Calculated properties

formula & symmetry & functional & volume per atom [A^3/atom] \\
\hline
TiSn$_2$Se$_6$ & C2/m, No. 12 & vdW-DF-cx & 24.3 \\